{"compound": "WMoO6", "space_group": "No. 25", "system": "under uniaxial strain of +3% in the [100] direction", "method": "PBE", "longest distance from W to its first shell of neighbours [Å]": 1.955, "mean transverse strain [%]": -0.684}
{"compound": "In7AlP6As2", "space_group": "Pm", "method": "PBE", "hole mass (harmonic mean over directions) [m_e]": 0.082}
{"compound": "PtMoSe3Te", "space_group": "No. 156", "method": "PBE+D3(BJ)", "volume [Å³ per atom]": 21}
{"compound": "W4S5Se3", "space_group": "P3m1", "system": "-3% biaxial strain in the (0001) plane, other dimensions held", "method": "GFN1-xTB (tight binding)", "hole mass (harmonic mean over directions) [m_e]": 0.845, "energy relative to the unstrained cell [meV/atom]": 24.24, "mean in-plane stress, positive in tension [GPa]": -7.813}